In1 S3 Sc1 (space group Cmc2_1), (010)-oriented surface
functional: DFT (r2SCAN)
remark: on (010), next to In and S
ΔE‡_diss from H2(g) (r²SCAN): 1.766 eV
EFS(H2 dissociation, adjacent fragments, r²SCAN): 0.78 eV
r2SCAN saddle-point energy for H2 dissociation: 1.77 eV